DFT results

| Formula | Symmetry | Functional | Inverse range of the dielectric screening [Å⁻¹] |
|---|---|---|---|
| K3As2Te4 | P21/c, no. 14 | a fit to the RPA's screening (on r2SCAN's bands) | 1.06 |